Within DFT-r2SCAN, Ca2RhAu (#123) is found to have a σ_abs/V for a small spherical nanoparticle in water at λ = 400–700 nm of 30 μm²/μm³ and a σ_abs/V for a small spherical nanoparticle in water at λ = 700–1350 nm of 4.7 μm²/μm³.
Within DFT-r2SCAN, SrAu9In2 (#166) is found to have a σ_abs/V for a small spherical nanoparticle in water at λ = 400–700 nm of 21 μm²/μm³ and a σ_abs/V for a small spherical nanoparticle in water at λ = 700–1350 nm of 4.3 μm²/μm³.
CaNiAs2 (I-4m2) was studied in DFT-r2SCAN, where its σ_abs/V for a small spherical nanoparticle in water at λ = 400–700 nm equals 19 μm²/μm³ and its σ_abs/V for a small spherical nanoparticle in water at λ = 700–1350 nm equals 12 μm²/μm³.
Within DFT-r2SCAN, YAl2Si2 (#164) is found to have a σ_abs/V for a small spherical nanoparticle in water at λ = 400–700 nm of 12 μm²/μm³ and a σ_abs/V for a small spherical nanoparticle in water at λ = 700–1350 nm of 7.3 μm²/μm³.
Within DFT-r2SCAN, ErFe4B (#191) is found to have a σ_abs/V for a small spherical nanoparticle in water at λ = 400–700 nm of 15 μm²/μm³ and a σ_abs/V for a small spherical nanoparticle in water at λ = 700–1350 nm of 4.4 μm²/μm³.
Hf2FeSi2 (#127) was studied in DFT-r2SCAN, where its σ_abs/V for a small spherical nanoparticle in water at λ = 400–700 nm equals 13 μm²/μm³ and its σ_abs/V for a small spherical nanoparticle in water at λ = 700–1350 nm equals 5.5 μm²/μm³.
filled skutterudite TbFe4P12 was studied in DFT-r2SCAN, where its σ_abs/V for a small spherical nanoparticle in water at λ = 400–700 nm equals 5.2 μm²/μm³ and its σ_abs/V for a small spherical nanoparticle in water at λ = 700–1350 nm equals 0.86 μm²/μm³.
Mg2Ag2Ga (#36) was studied in DFT-r2SCAN, where its σ_abs/V for a small spherical nanoparticle in water at λ = 400–700 nm equals 12 μm²/μm³ and its σ_abs/V for a small spherical nanoparticle in water at λ = 700–1350 nm equals 2.5 μm²/μm³.